Simulation summary

We ran r2SCAN meta-GGA on Pt2Ni3Al5 in P2/m (+1.2% uniaxial strain along [001]) and found that its longest Pt–neighbour distance in the first coordination sphere is 3.040 angstrom and its avg. transverse strain ε_T is -0.459 %.